Calculated properties

LDA run on ZnSO4 (space group F-43m) finished: CBM effective mass = 0.51 mₑ
r²SCAN run on In2AlAs3 (space group P3m1) finished: elastic stiffness constant C33 = 124.9 GPa, elastic stiffness constant C44 = 29.22 GPa, Poisson's ratio from the Hill-averaged bulk and shear moduli = 0.277, HV (empirical estimate) = 5.042 GPa, longitudinal sound speed in the polycrystalline material = 4.637 km/s, shear sound speed (polycrystalline) = 2.576 km/s